When F on O's site next to Ti on Hf's site in monoclinic HfO2 [P21/c] (in its lowest form at each charge) is calculated with HSE06 (remark: its two charges lie on unlike sites or axes; not checked against measurements), the (+/0) CTL above the VBM is 3.28 eV, the ∂(ε(+1/0) − E_VBM)/∂P is 19 meV/GPa and the ∂(E_CBM − ε(+1/0))/∂P is -19 meV/GPa.